Calculated properties

CoSi2 on In2AsP(001) by r2SCAN with HSE06 band edges (remark: this method failed a lab check: a barrier's change between two contacts on one III–V crystal; this method failed a lab check: a barrier's change between two nitrides or other such compounds on Si or Ge) => electron injection barrier 0.0645 eV, hole injection barrier 0.686 eV
orthorhombic Pt2Ge3(100)/tetragonal Pr2O2Te(101) interface by r2SCAN+rVV10 with HSE06 band edges (remark: this method failed a lab check: a barrier's change between two metals on one substrate; 4f levels left out) => electron injection barrier 1.23 eV, hole injection barrier 1.02 eV
hexagonal La(0001)/trigonal SrMg2Sb2(0001) interface by r2SCAN+rVV10 with HSE06 band edges (remark: this method failed a lab check: a barrier's change between two metals on one substrate) => electron injection barrier 0.344 eV, hole injection barrier 0.951 eV
tetragonal TiAl(110)/tetragonal ZrO2(001) interface by r2SCAN+rVV10 with HSE06 band edges (remark: this method failed a lab check: a barrier's change between two metals on one substrate) => electron injection barrier 0.952 eV, hole injection barrier 4.74 eV
cubic MgPd(100)/orthorhombic Cu2CdGeS4(010) interface by r2SCAN+rVV10 with HSE06 band edges (remark: this method failed a lab check: a barrier's change between two metals on one substrate) => electron injection barrier 0.549 eV, hole injection barrier 1.15 eV
tetragonal Mo2N(001)/cubic TmNiSb(100) interface, fit 3 by r2SCAN+rVV10 with HSE06 band edges (remark: this method failed a lab check: a barrier's change between two metals on one substrate; 4f levels left out) => electron injection barrier 0.155 eV, hole injection barrier 0.228 eV
hexagonal MoN(11-20)/trigonal CaMg2As2(0001) interface by r2SCAN+rVV10 with HSE06 band edges (remark: this method failed a lab check: a barrier's change between two metals on one substrate) => electron injection barrier 0.759 eV, hole injection barrier 1.08 eV
cubic Mo(100)/tetragonal Ba2SnO4(001) interface by r2SCAN+rVV10 with HSE06 band edges (remark: this method failed a lab check: a barrier's change between two metals on one substrate) => electron injection barrier 0.623 eV, hole injection barrier 3.80 eV
P42/mnm IrO2(110) on Cmcm CaPtO3(011) by r2SCAN+rVV10 with HSE06 band edges (remark: this method failed a lab check: a barrier's change between two metals on one substrate) => electron injection barrier 2.20 eV, hole injection barrier 0.911 eV
hexagonal Ti(0001)/orthorhombic YF3(010) interface by r2SCAN+rVV10 with HSE06 band edges (remark: this method failed a lab check: a barrier's change between two metals on one substrate) => electron injection barrier 2.96 eV, hole injection barrier 7.35 eV
I41md NbP(001) on P63mc GaN(10-10) by r2SCAN+rVV10 with HSE06 band edges (remark: this method failed a lab check: a barrier's change between two metals on one substrate) => electron injection barrier 1.17 eV, hole injection barrier 2.03 eV
cubic RuAl(100)/rhombohedral NaInS2(10-14) interface by r2SCAN+rVV10 with HSE06 band edges (remark: this method failed a lab check: a barrier's change between two metals on one substrate) => electron injection barrier 0.392 eV, hole injection barrier 2.41 eV
cubic Ag(100)/cubic KHgF3(100) interface by r2SCAN+rVV10 with HSE06 band edges (remark: this method failed a lab check: a barrier's change between two metals on one substrate) => electron injection barrier 0.899 eV, hole injection barrier 1.27 eV
cubic TiTc(110)/cubic AlSb(110) interface by r2SCAN+rVV10 with HSE06 band edges (remark: this method failed a lab check: a barrier's change between two metals on one substrate) => electron injection barrier 0.922 eV, hole injection barrier 0.633 eV
cubic YPd3(111)/rhombohedral Ba3P2O8(0001) interface by r2SCAN+rVV10 with HSE06 band edges (remark: this method failed a lab check: a barrier's change between two metals on one substrate) => electron injection barrier 3.07 eV, hole injection barrier 3.99 eV
Pm-3n Nb3Ge(111) on P63/mmc SrAgP(0001) by r2SCAN+rVV10 with HSE06 band edges (remark: this method failed a lab check: a barrier's change between two metals on one substrate) => electron injection barrier 0.900 eV, hole injection barrier 0.0432 eV